formula  symmetry  system  method  remark  result  expt.
L12 TaRh3  -  Na_Ta, on 1 of 8 sublattice sites  PBEsol  -  D(E) averaged from about 0.4 eV below to about 0.4 eV above E_F 0.715 states/eV per atom  -
La2NiAl4Ge2  I4/mmm  (100) surface, 6.3 Å film  PBEsol  -  surface energy γ 1.2 J m-2  -
CoPtCu(110) surface  I4mm  slab thickness = 11.3 Å  HSE06  -  D(E) averaged from about 0.2 eV below to about 0.2 eV above E_F 0.281 states/eV per atom; spin polarization near the Fermi level -25.35 %; largest atomic spin magnetic moment 2.330 μB  -
RbCuFCl2  I4/mcm  -  PET-MAD-S 1.6 (machine-learned potential)  -  enthalpy of formation -1.6 eV atom⁻¹  -
B3 BeSe  -  P_Be, on 1 of 27 sublattice sites  TM  doubtful: the moment doesn't fit the electron count, so bands are partly filled on this k-mesh  total spin moment m_s of the cell 0.553 μB; largest atomic spin magnetic moment 0.139 μB  -
NaAg2AsO4  I-42m  -  PBEsol  without LO-TO splitting  ω_max(Γ) 750 cm^-1  -
Ca5Sn2Sb  I4/mcm  neutral Sn_Ca (9-fold site), supercell of 32 atoms  HSE06  -  D(E) averaged from about 0.4 eV below to about 0.4 eV above E_F 0.245 states/eV per atom  -
Cd5OS4(100) surface  I-4m2  slab thickness = 8.1 Å  HSE06  doubtful: the cells may differ in a second way, such as a distortion that only some of them made, so their differences needn't come from the stated change  distance between the top and bottom atomic planes of the slab 7.676 Å  -
MnRhCoGe  F-43m  Zn_Rh, on 1 of 8 sublattice sites  PBEsol  -  substitutional energy 1.5 eV  -
rocksalt AgCl(001) surface  -  slab thickness = 16.3 Å  TPSS  -  theoretical bandgap 1.1 eV  bulk AgCl (Fm-3m): band gap = 3.2 eV (indirect)
Pb2AlTaO6  R-3  Ge_Al, on 1 of 4 sublattice sites  PBEsol  doubtful: the moment doesn't fit the electron count, so bands are partly filled on this k-mesh  theoretical max. energy gap near E_F 2.581 eV; theoretical highest occupied to lowest unoccupied eigenvalue gap 0.000 eV  -
Ta7Ir6  R-3m  (10-11) surface, 13.4 Å film  r2SCAN+SOC  -  E_vac − E_F 4.6 eV  -